Simulation summary

crystal	system	functional	remark	result
dissociation of adsorbed SiCl₃OC(CH₃)(CHC(CH₃)(O)) into adsorbed SiCl₂OC(CH₃)(CHC(CH₃)(O)) and an adsorbed Cl atom on the Co/Si-terminated (100) surface of CoSi	-	harmonic transition-state theory on optB88-vdW//rev-vdW-DF2	the same calculation in rev-vdW-DF2 missed its lab check on barriers	common logarithm of the rate constant of the back reaction in s⁻¹ per site, at 300 °C and unit coverages -3.4; reactive sticking coefficient at 300 °C (log10) 0.0
the reaction HI* + O* → OH* + I* on Si-terminated hexagonal MoSi2(10-11)	-	harmonic transition-state theory on RPBE//rev-vdW-DF2	the surface itself rearranges	common logarithm of the rate constant of the back reaction in s⁻¹ per site, at 300 °C and unit coverages 3.7
loss of one Cl atom from adsorbed Ta(CH₃)Cl₂ to the surface, forming Ta(CH₃)Cl* and Cl*, on Si-terminated TaSi₂(101̄2)	-	harmonic transition-state theory on r²SCAN+rVV10//rev-vdW-DF2	the same calculation in rev-vdW-DF2 missed its lab check on barriers	common logarithm of the rate constant of the back reaction in s⁻¹ per site, at 300 °C and unit coverages 7.6
CO₂(a) → CO(a) + O(a) on the Ir(111) surface with a preadsorbed carbon density of 3.9 atoms/nm²	1.03 nm² cell	harmonic transition-state theory on RPBE//rev-vdW-DF2	the search may have missed a lower arrangement of the layer	common logarithm of the rate constant of the back reaction in s⁻¹ per site, at 300 °C and unit coverages 2.3; base-10 logarithm of the reaction probability per incident gas molecule at 300 °C, if not blocked by the layer -17.2
reaction H₂O* + F* → HF* + OH* on the Ru(0001) surface	-	harmonic transition-state theory on rev-vdW-DF2	this method missed its lab check on barriers	common logarithm of the rate constant of the back reaction in s⁻¹ per site, at 300 °C and unit coverages 12.3
reaction Mo((CH3)3CN)2Cl2* → Mo((CH3)3CN)Cl2* + (CH3)3CN* on Mo(110)	-	harmonic transition-state theory on RPBE//rev-vdW-DF2	a bond is so stretched that an adsorbate may be little more than its pieces; the barrier may be far too high, as the path may not begin at the reactant's lowest pose; it probably has a faster way to split; further bonds break past the saddle	common logarithm of the rate constant of the back reaction in s⁻¹ per site, at 300 °C and unit coverages 0.0
TiBr* → Ti* + Br* on Al-terminated Al₃Ti(110)	-	harmonic transition-state theory on r²SCAN+rVV10//rev-vdW-DF2	the same calculation in rev-vdW-DF2 missed its lab check on barriers; the saddle has no imaginary mode on a rigid slab; the program warned about an electronic state	common logarithm of the rate constant of the back reaction in s⁻¹ per site, at 300 °C and unit coverages 9.9
adsorbed-state dissociation Cu(CH₃CH(CH₂)NC(CH₃)NCH(CH₃)CH₃)* → Cu* + CH₃CH(CH₂)NC(CH₃)NCH(CH₃)CH₃* on θ-CuAl₂(001) terminated by Al	-	harmonic transition-state theory on rev-vdW-DF2	this method missed its lab check on barriers; the surface itself rearranges; the saddle has no imaginary mode on a rigid slab	common logarithm of the rate constant of the back reaction in s⁻¹ per site, at 300 °C and unit coverages 6.4